First-principles data

With PBE0-D3(BJ)//ωB97X-D3(BJ), we obtain for the protonolysis reaction SiClF₂CH₃(g) + HF(g) → SiClF₃(g) + CH₄(g) (remark: the same calculation in ωB97M-V missed its lab check on activation energies) an activation enthalpy at 298 K relative to the separated reactants on the singlet surface of 140.8 kJ mol⁻¹.
With HSE06, we obtain for Be on Al's site next to Mg on Al's site in wurtzite AlN (space group P63mc) (in its lowest form at each charge) (remark: the pair may not be bound; its two charges lie on unlike sites or axes; not checked against measurements) a transition level ε(−1/−2) measured from the VBM of 1.65 eV, a pressure coefficient of the (-1/-2) charge transition level with respect to the valence band edge of 4 meV/GPa and a pressure coefficient of EC − ε(-1/-2) of 40 meV/GPa.